DFT results

LAK on r2SCAN geometries predicts that an O atom (neighbours Ga at 1.92 Å (which has 4 O), In at 2.10 Å (6 O), In at 2.13 Å (5 O); 2.61 Å from the defect) at interstitial H (charge -1; as H on metal; nearest metals Ga at 1.6 Å, In at 2.9 Å, In at 3.1 Å, Zn at 3.2 Å and In at 3.3 Å) in amorphous In-Ga-Zn oxide (In:Ga:Zn = 10:1:1) (remark: such values missed their lab check; a learned potential made the glass; the structure isn't a minimum in HSE06; usually not the lowest form at this charge) has a NQCC C_Q for ¹⁷O of 5.15 MHz and an electric-field-gradient (EFG) asymmetry η of 0.09. LAK on r2SCAN geometries predicts that an O atom (bonded to 2 Ga and 1 Zn; 3.15 Å from the defect) at interstitial H (charge +1; as a hydroxyl; nearest metals Ga at 2.3 Å, In at 2.5 Å, Zn at 2.5 Å, In at 2.8 Å and In at 3.4 Å) in InGaZnO$_{4}$ (amorphous) (remark: such values missed their lab check; a learned potential made the glass; includes a lasting rearrangement of the glass) has a NQCC C_Q for ¹⁷O of 5.56 MHz. r2SCAN with semicore states gives an O atom (bonded to 2 Ga and 2 Zn at 1.88 to 2.30 Å) in amorphous Ga-Zn oxide (Ga:Zn = 1:1) (defect-free, quenched sample 4) (remark: such values missed their lab check; a learned potential made the glass) a NQCC C_Q for ¹⁷O of -2.81 MHz. DFT (r2SCAN) predicts that an O atom (bonded to 2 In and 1 Ga; 3.64 Å from the defect) at an O vacancy holding two H (charge 0; as two H on metals; the missing O was bonded to 2 In and 2 Ga; nearest metals Ga at 1.8 Å, In at 2.3 Å, Ga at 2.5 Å, In at 2.6 Å and Ga at 3.5 Å) in a-In-Ga-O (cation ratio In:Ga = 3:1) (remark: such values missed their lab check; a learned potential made the glass) has a NQCC C_Q for ¹⁷O of 5.34 MHz and an electric-field-gradient (EFG) asymmetry η of 0.19. HSE06 on r2SCAN geometries predicts that an O atom (bonded to 3 Ga; 2.04 Å from the defect) at an O vacancy with two H 4.0 and 5.8 Å away (charge +2; as one H on metal and a hydroxyl; the missing O was bonded to 3 Ga; the metals nearest to the vacant site are Ga at 2.1 Å, Ga at 2.2 Å, Ga at 2.6 Å, Ga at 2.8 Å and Ga at 3.0 Å) in a-In-Ga-O (cation ratio In:Ga = 1:5) (remark: such values missed their lab check; a learned potential made the glass; includes a lasting rearrangement of the glass) has a NQCC C_Q for ¹⁷O of 5.10 MHz. HSE06 on r2SCAN geometries gives an O atom (bonded to 1 In, 1 Ga and 1 Zn; 3.59 Å from the defect) at an O vacancy (charge 0; the missing O was bonded to 1 Ga and 2 Zn; nearest metals Zn at 1.6 Å, Ga at 1.6 Å, Zn at 2.1 Å, Zn at 3.3 Å and Ga at 3.3 Å) in amorphous oxide with a metal composition of In:Ga:Zn = 1:1:2 (remark: such values missed their lab check; a learned potential made the glass; includes a lasting rearrangement of the glass) a NQCC C_Q for ¹⁷O of 6.00 MHz. LAK on r2SCAN geometries predicts that an O atom (bonded to 2 Ga and 1 Zn; 3.91 Å from the defect) at an O vacancy (charge +2; the missing O was bonded to 2 Ga and 1 Zn; nearest metals Ga at 1.9 Å, Ga at 2.0 Å, Zn at 2.0 Å, Zn at 3.2 Å and Ga at 3.3 Å) in a-Ga-Zn-O (cation ratio Ga:Zn = 2:1) (remark: such values missed their lab check; a learned potential made the glass; includes a lasting rearrangement of the glass) has a NQCC C_Q for ¹⁷O of 5.38 MHz. HSE06 on r2SCAN geometries gives an O atom (neighbours Zn at 2.07 Å (which has 4 O), In at 2.12 Å (6 O), In at 2.12 Å (6 O), Zn at 2.18 Å (4 O), Zn at 2.40 Å (5 O); 2.4 Å from the defect) at an O vacancy with one H 2.6 Å away (charge -1; as H on metal; the missing O was bonded to 3 In and 1 Zn; the metals nearest to the vacant site are In at 1.8 Å, Zn at 2.3 Å, In at 2.3 Å, In at 2.6 Å and Zn at 2.8 Å) in amorphous oxide with a metal composition of In:Ga:Zn = 2:1:3 (remark: such values missed their lab check; a learned potential made the glass; it may ionize in a larger cell; metals trap two of the electrons, and in HSE06 such forms are almost never as stable as charge +1; the sign means little, as η is near 1) a NQCC C_Q for ¹⁷O of 2.62 MHz and an electric-field-gradient (EFG) asymmetry η of 0.87. r2SCAN with semicore states gives an O atom (bonded to 3 In at 2.01 to 2.11 Å) in In$_{2}$O$_{3}$ (amorphous) (quenched, defect-free, sample ID 7) (remark: such values missed their lab check; a learned potential made the glass) a NQCC C_Q for ¹⁷O of 5.10 MHz. DFT (r2SCAN) gives an O atom (bonded to 1 In and 2 Zn; to 1 In and 3 Zn without the defect; 2.16 Å from the defect) at an O vacancy holding one H (charge +1; as H on metal; the missing O was bonded to 1 In and 3 Zn; nearest metals Zn at 1.9 Å, Zn at 1.9 Å, In at 2.4 Å, Zn at 2.8 Å and In at 3.0 Å) in a-In-Zn-O (cation ratio In:Zn = 1:2) (remark: such values missed their lab check; a learned potential made the glass; includes a lasting rearrangement of the glass) a NQCC C_Q for ¹⁷O of 3.88 MHz and an electric-field-gradient (EFG) asymmetry η of 0.34. HSE06 on r2SCAN geometries gives an O atom (neighbours In at 2.13 Å (which has 5 O), In at 2.16 Å (5 O), In at 2.20 Å (6 O), In at 2.42 Å (6 O); 3.38 Å from the defect) at an O vacancy holding two H (charge 0; as two H on metals; the missing O was bonded to 2 In and 1 Zn; nearest metals Zn at 2.0 Å, In at 2.2 Å, In at 2.5 Å, Zn at 2.7 Å and In at 3.5 Å) in amorphous In-Zn oxide (In:Zn = 5:1) (remark: such values missed their lab check; a learned potential made the glass; includes a lasting rearrangement of the glass) a NQCC C_Q for ¹⁷O of -2.08 MHz and an electric-field-gradient (EFG) asymmetry η of 0.63. LAK on r2SCAN geometries predicts that an O atom (bonded to 2 In and 2 Zn; 3.42 Å from the defect) at an O vacancy holding two H (charge 0; as two H on metals; the missing O was bonded to 3 In and 1 Zn; nearest metals In at 2.0 Å, Zn at 2.1 Å, In at 2.2 Å, In at 2.3 Å and Zn at 3.6 Å) in amorphous oxide with a metal composition of In:Ga:Zn = 2:1:2 (remark: such values missed their lab check; a learned potential made the glass) has a NQCC C_Q for ¹⁷O of 2.18 MHz. LAK on r2SCAN geometries gives an O atom (bonded to 2 Ga and 1 Zn; 3.06 Å from the defect) at an O vacancy (charge +2; the missing O was bonded to 1 Ga and 2 Zn; nearest metals Zn at 1.8 Å, Ga at 2.4 Å, Zn at 2.5 Å, Zn at 2.7 Å and Ga at 2.8 Å) in amorphous oxide with a metal composition of In:Ga:Zn = 1:3:6 (remark: such values missed their lab check; a learned potential made the glass; includes a lasting rearrangement of the glass) a NQCC C_Q for ¹⁷O of 4.22 MHz. DFT (r2SCAN) gives an O atom (bonded to 2 In and 1 Ga; to 2 In, 1 Ga and 1 Zn without the defect; 2.58 Å from the defect) at an O vacancy holding one H (charge -1; as H on metal; the missing O was bonded to 1 In, 1 Ga and 1 Zn; nearest metals In at 1.9 Å, Ga at 2.0 Å, Zn at 2.4 Å, In at 2.5 Å and Ga at 3.0 Å) in amorphous In-Ga-Zn oxide (In:Ga:Zn = 3:2:1) (remark: such values missed their lab check; a learned potential made the glass; it may ionize in a larger cell; metals trap two of the electrons, and in HSE06 such forms are almost never as stable as charge +1; includes a lasting rearrangement of the glass) a NQCC C_Q for ¹⁷O of 2.28 MHz and an electric-field-gradient (EFG) asymmetry η of 0.73. LAK on r2SCAN geometries predicts that an O atom (bonded to 1 In, 1 Ga and 2 Zn; 2.72 Å from the defect) at an O vacancy holding one H (charge -1; as H on metal; the missing O was bonded to 3 In and 1 Ga; nearest metals In at 2.0 Å, Ga at 2.1 Å, In at 2.2 Å, In at 2.2 Å and Zn at 3.3 Å) in amorphous oxide with a metal composition of In:Ga:Zn = 3:1:2 (remark: such values missed their lab check; a learned potential made the glass; it may ionize in a larger cell; metals trap two of the electrons, and in HSE06 such forms are almost never as stable as charge +1; the sign means little, as η is near 1) has a NQCC C_Q for ¹⁷O of -2.39 MHz. DFT (r2SCAN) predicts that an O atom (bonded to 1 In and 3 Zn; 3.60 Å from the defect) at an O vacancy with one H 4.0 Å away (charge -1; as H on metal; the missing O was bonded to 2 In and 2 Zn; the metals nearest to the vacant site are Ga at 1.6 Å, In at 1.6 Å, Zn at 2.1 Å, Ga at 3.2 Å and Zn at 3.4 Å) in amorphous oxide with a metal composition of In:Ga:Zn = 3:1:1 (remark: such values missed their lab check; a learned potential made the glass; it may ionize in a larger cell; metals trap two of the electrons, and in HSE06 such forms are almost never as stable as charge +1; the sign means little, as η is near 1) has a NQCC C_Q for ¹⁷O of -0.91 MHz and an electric-field-gradient (EFG) asymmetry η of 0.98. HSE06 on r2SCAN geometries gives an O atom (bonded to 1 In and 3 Zn; 3.88 Å from the defect) at interstitial H (charge +1; as a hydroxyl; nearest metals Zn at 2.3 Å, In at 2.5 Å, In at 2.5 Å, In at 2.7 Å and In at 2.8 Å) in amorphous In-Zn oxide (In:Zn = 1:3) (remark: such values missed their lab check; a learned potential made the glass; the sign means little, as η is near 1) a NQCC C_Q for ¹⁷O of -2.42 MHz. LAK on r2SCAN geometries predicts that an O atom (bonded to 3 In and 1 Zn; 3.99 Å from the defect) at interstitial H (charge -1; as H on metal; nearest metals In at 1.9 Å, In at 2.0 Å, In at 2.2 Å, In at 3.0 Å and Zn at 3.3 Å) in a-In-Zn-O (cation ratio In:Zn = 2:1) (remark: such values missed their lab check; a learned potential made the glass; usually not the lowest form at this charge; includes a lasting rearrangement of the glass) has a NQCC C_Q for ¹⁷O of -3.27 MHz. HSE06 on r2SCAN geometries predicts that an O atom (bonded to 3 Ga; 3.38 Å from the defect) at an O vacancy (charge +2; the missing O was bonded to 3 Ga; nearest metals Ga at 1.9 Å, Ga at 2.8 Å, Ga at 2.9 Å, Ga at 3.1 Å and Ga at 3.6 Å) in a-Ga-Zn-O (cation ratio Ga:Zn = 5:1) (remark: such values missed their lab check; a learned potential made the glass; includes a lasting rearrangement of the glass) has a NQCC C_Q for ¹⁷O of 5.75 MHz. LAK on r2SCAN geometries predicts that an O atom (bonded to 2 In and 2 Ga; 2.45 Å from the defect) at an O vacancy holding one H (charge -1; as H on metal; the missing O was bonded to 2 In and 2 Ga; nearest metals Ga at 1.8 Å, In at 2.4 Å, Ga at 2.5 Å, In at 3.1 Å and In at 3.3 Å) in amorphous In-Ga-Zn oxide (In:Ga:Zn = 2:3:1) (remark: such values missed their lab check; a learned potential made the glass; it may ionize in a larger cell; metals trap two of the electrons, and in HSE06 such forms are almost never as stable as charge +1) has a NQCC C_Q for ¹⁷O of 3.75 MHz. LAK on r2SCAN geometries gives an O atom (bonded to 3 Ga and 1 Zn at 1.88 to 2.14 Å) in a-Ga-Zn-O (cation ratio Ga:Zn = 1:2) (quenched, defect-free, sample ID 6) (remark: such values missed their lab check; a learned potential made the glass; the sign means little, as η is near 1) a NQCC C_Q for ¹⁷O of -2.42 MHz. DFT (r2SCAN) gives an O atom (bonded to 3 Ga; 3.41 Å from the defect) at interstitial H (charge -1; as a hydroxyl; nearest metals Ga at 2.3 Å, Ga at 2.6 Å, In at 2.6 Å, Ga at 2.7 Å and In at 2.7 Å) in a-In-Ga-O (cation ratio In:Ga = 1:1) (remark: such values missed their lab check; a learned potential made the glass; metals trap two of the electrons, and in HSE06 such forms are almost never as stable as charge +1; includes a lasting rearrangement of the glass) a NQCC C_Q for ¹⁷O of 5.24 MHz and an electric-field-gradient (EFG) asymmetry η of 0.02. HSE06 on r2SCAN geometries predicts that an O atom (bonded to 1 Ga and 2 Zn; 3.17 Å from the defect) at an O vacancy holding one H (charge -1; as H on metal; the missing O was bonded to 4 Zn; nearest metals Zn at 1.6 Å, Zn at 1.8 Å, Zn at 1.8 Å, Zn at 2.5 Å and Zn at 3.4 Å) in amorphous Ga-Zn oxide (Ga:Zn = 1:5) (remark: such values missed their lab check; a learned potential made the glass; metals trap two of the electrons, and in HSE06 such forms are almost never as stable as charge +1) has a NQCC C_Q for ¹⁷O of 5.86 MHz. LAK on r2SCAN geometries predicts that an O atom (bonded to 2 In and 2 Ga at 2.00 to 2.36 Å) in amorphous In-Ga oxide (In:Ga = 1:2) (defect-free, quenched sample 8) (remark: such values missed their lab check; a learned potential made the glass) has a NQCC C_Q for ¹⁷O of -2.69 MHz. HSE06 on r2SCAN geometries gives an O atom (bonded to 2 Ga and 1 Zn; 3.24 Å from the defect) at interstitial H (charge -1; as H on metal; nearest metals Zn at 1.7 Å, Zn at 1.7 Å, Ga at 2.6 Å, Ga at 3.0 Å and Zn at 3.6 Å) in amorphous oxide with a metal composition of In:Ga:Zn = 1:3:2 (remark: such values missed their lab check; a learned potential made the glass; usually not the lowest form at this charge) a NQCC C_Q for ¹⁷O of 6.36 MHz. LAK on r2SCAN geometries predicts that an O atom (bonded to 3 Ga and 1 Zn; 3.47 Å from the defect) at an O vacancy (charge 0; the missing O was bonded to 1 In, 1 Ga and 2 Zn; nearest metals Zn at 1.7 Å, In at 1.7 Å, Zn at 1.8 Å, Ga at 2.4 Å and Ga at 3.6 Å) in amorphous In-Ga-Zn oxide (In:Ga:Zn = 1:4:1) (remark: such values missed their lab check; a learned potential made the glass) has a NQCC C_Q for ¹⁷O of -2.90 MHz. HSE06 on r2SCAN geometries gives an O atom (bonded to 1 In and 3 Zn; to 2 In and 2 Zn without the defect; 3.94 Å from the defect) at interstitial H (charge -1; as H on metal; nearest metals Zn at 1.7 Å, In at 1.9 Å, In at 2.8 Å, Zn at 2.8 Å and Zn at 2.9 Å) in amorphous In-Zn oxide (In:Zn = 1:5) (remark: such values missed their lab check; a learned potential made the glass; usually not the lowest form at this charge) a NQCC C_Q for ¹⁷O of -1.26 MHz. LAK on r2SCAN geometries predicts that an O atom (bonded to 3 In; 3.96 Å from the defect) at interstitial H (charge -1; as H on metal; nearest metals Zn at 1.7 Å, In at 2.0 Å, Zn at 2.8 Å, In at 3.3 Å and Zn at 3.4 Å) in amorphous In-Ga-Zn oxide (In:Ga:Zn = 1:1:4) (remark: such values missed their lab check; a learned potential made the glass; usually not the lowest form at this charge) has a NQCC C_Q for ¹⁷O of 3.57 MHz. DFT (r2SCAN) predicts that an O atom (bonded to 2 In and 1 Ga; 2.88 Å from the defect) at interstitial H (charge -1; as H on metal; nearest metals In at 1.9 Å, In at 2.0 Å, In at 2.3 Å, Ga at 3.2 Å and In at 3.3 Å) in amorphous In-Ga oxide (In:Ga = 2:1) (remark: such values missed their lab check; a learned potential made the glass; usually not the lowest form at this charge) has a NQCC C_Q for ¹⁷O of 6.28 MHz and an electric-field-gradient (EFG) asymmetry η of 0.34. HSE06 on r2SCAN geometries predicts that an O atom (bonded to 4 In; 2.90 Å from the defect) at an O vacancy holding one H (charge +1; as H on metal; the missing O was bonded to 3 In and 1 Zn; nearest metals In at 2.2 Å, In at 2.3 Å, Zn at 2.5 Å, In at 2.6 Å and Ga at 3.3 Å) in amorphous oxide with a metal composition of In:Ga:Zn = 4:1:1 (remark: such values missed their lab check; a learned potential made the glass) has a NQCC C_Q for ¹⁷O of -1.70 MHz. DFT (r2SCAN) gives an O atom (bonded to 1 In, 1 Ga and 2 Zn; 3.38 Å from the defect) at an O vacancy (charge +2; the missing O was bonded to 4 Zn; nearest metals Zn at 2.0 Å, Zn at 2.1 Å, Zn at 2.1 Å, Zn at 2.3 Å and Ga at 3.3 Å) in amorphous oxide with a metal composition of In:Ga:Zn = 5:1:6 (remark: such values missed their lab check; a learned potential made the glass; the sign means little, as η is near 1) a NQCC C_Q for ¹⁷O of 1.32 MHz and an electric-field-gradient (EFG) asymmetry η of 0.93. r2SCAN with semicore states predicts that an O atom (bonded to 2 In and 1 Zn at 1.88 to 2.10 Å) in amorphous In-Zn oxide (In:Zn = 1:1) (defect-free, quenched sample 6) (remark: such values missed their lab check; a learned potential made the glass) has a NQCC C_Q for ¹⁷O of 4.02 MHz.